Calculated properties

alpha-aluminum oxide, substitutional N impurity at the O site neighboring a substitutional N impurity at the O site, charge +1, C1 symmetry, local vibrational mode: the only one, mainly a stretch of N-N / RPBE at r2SCAN's lattice (remark: its lab check passed, but had no case like this) / ω_harm 956 cm^-1
bare Cu(111), surface Cu atom (bonded to 9 Cu, and to N of the adsorbate; 0.1 Å above the adsorbate-free surface's top heavy atom; one of 3 alike) beside the adsorbed product of the step NMe2* → NMe* + CH3* (earlier: NMe2 is adsorbed alone), coverage 1.14 per nm² / r2SCAN on r2SCAN+rVV10 geometries (remark: the product may have lower forms) / Bader atomic charge q(Cu) in the electronic ground state 0.20 e / Bader charge of Cu with the core hole (hole charge included) 0.68 e
rutile tin dioxide in #136, substitutional Ga impurity at the Sn site neighboring an interstitial H atom, charge +1, spin 1/2, about C1 symmetry, nucleus: Sn with 6 O at 2.00 to 2.18 Å, 2.18 Å from the atom with the most spin / PBEsol on HSE06 geometries (remark: the isotropic part lacks core polarization) / Fermi contact term of the ¹¹⁹Sn hyperfine interaction 134 MHz / anisotropic part (A∥ − a)/2 of the ¹¹⁹Sn hyperfine interaction 2.95 MHz
aluminum nitride, substitutional Ta impurity at the Al site, charge +1, spin 1/2, about Cs symmetry, nucleus: Al with 4 N at 1.86 to 1.90 Å, 3.2 Å from the atom with the most spin, mean of 2 alike / hybrid DFT (HSE06) (remark: the sign means little, as η is near 1) / e²qQ/h of ²⁷Al -3.65 MHz / quadrupolar asymmetry parameter ηQ 0.99
diamond cubic Si in Fd-3m, Au on Si's site next to Se on Si's site, charge +2, spin 1/2, about Cs symmetry, nucleus: Si with 4 Si at 2.35 to 2.36 Å, 3.74 Å from the atom with the most spin / r2SCAN on HSE06 geometries / ∫(ρ↑ − ρ↓) dV over the atom's Voronoi cell 0.022 electrons
an α-In2Se3-type monolayer of Al2S2Se (S-Al-Se-Al-S from the bottom), uniform polarization reversal at fixed lattice / HSE06 on r2SCAN+rVV10 geometries (remark: not checked against measurements; not at this method's own saddle) / switching barrier 71.78 meV per 5-atom cell
Ni(CH2CHCH2)2* → Ni(CH2CHCH2)* + CH2CHCH2* on C2H5-precovered (5.3 nm⁻²) Al/Ni-terminated NiAl(110), slab cell with a surface area of 0.94 nm² / r2SCAN+rVV10//rev-vdW-DF2 (remark: the same calculation in rev-vdW-DF2 missed its lab check on clean surfaces' barriers; the layer has a lower arrangement that the search missed; the layer rearranges into a higher form than its reference, and a lower one may exist; it binds differently on the clean surface) / transition-state energy relative to that on the clean surface, both referenced to the gas phase 1.93 eV
short-circuited TiN(111)/ZrO2(001)/TiN(111) capacitor with a polar Pca2_1 film and Ti-terminated electrodes, 8 cation planes thick, rock-salt TiN strained to fit the film, abrupt single-domain model, polarization counted from cubic fluorite, with 1/2 O removed and 1/2 N added for each outermost cation at its top interface, polarized toward the top interface / r2SCAN+rVV10 (remark: not checked against measurements; a band edge is near the Fermi level in r2SCAN+rVV10, so carriers may spill into the film) / electric field across the film thickness (negative when opposing the polarisation) -3.7 MV/cm